## unsupported (001) thin film of brookite-phase TiO2 with 6 cation layers, indexed on a 9.2 × 5.4 × 5.1 Å cell, with 1 × (O replaced by 2 F) on each face per 50 Å² cell
r2SCAN on r2SCAN+rVV10 geometries results
remark: not checked against measurements; these methods wrongly put other TiO2 phases below rutile
energy relative to the bulk rutile (P42/mnm) phase and free HF and H2O at 0 K: 99.7 meV per cation
E_bulk(parent crystal) − E_bulk(rutile, P42/mnm): -28.7 meV per cation